Computed values

With r2SCAN+rVV10, we obtain for AcCuO2 (R-3m) a magnetic moment per atom of 0.00 μB/atom.